Computed values

molybdenum impurity at the Σ5 (210)[001] symmetric tilt boundary in fcc copper, substitutional at Cu site, 1.17 solute atoms/nm² / PBEsol (remark: the functionals differ on the solute's moment) / moment on the Mo solute atom: 0.00 μ_B